Simulation summary

Formula; Symmetry; Theory; Remark; Magnetization M [μ_B/atom]
Na2MnO3 (sodium manganese oxide); C2/m, monoclinic; GGA-PBE; -; 0.00
intermetallic MgFeGa2; Pnma, orthorhombic; r²SCAN; -; 0.00
Eu2AtF3; P-3m1; r2SCAN+rVV10; -; 2.33
CaPr2S4; I-42d; r²SCAN; 4f moments left out; 0.00
LuCd2NbO6 (lutetium cadmium niobium oxide); P21/c, monoclinic; HSE; -; 0.00
intermetallic Ba2Cd3Al; Pma2, orthorhombic; r2SCAN+rVV10; -; 0.00
Pb3WO6 (lead tungsten oxide); R3, rhombohedral; GGA-PBE; -; 0.00
intermetallic VRe3; Pm-3n, cubic; GGA-PBE; -; 0.00
LuScO3; Pnma; GGA-PBE; -; 0.00
LuCuOTe; P4/nmm, tetragonal; r2SCAN+rVV10; -; 0.00
K2Pd3S4 (potassium palladium sulfide); Fddd, orthorhombic; r2SCAN+rVV10; -; 0.00
intermetallic HfIr3; P63/mmc, hexagonal; GGA-PBE; -; 0.00